Computed values

Cs2BaPbV2O8 (100) (P2_1) was studied in r2SCAN, where its E_surf equals 0.31 J/m2.